{"formula": "Ga3SeS2", "sg": "No. 2", "xc": "r2SCAN+rVV10", "remark": "doubtful: it includes the strain energy of another functional's geometry", "GaS–GaSe mixing energy (R-3m endmembers as reference) [meV atom⁻¹]": 2.880}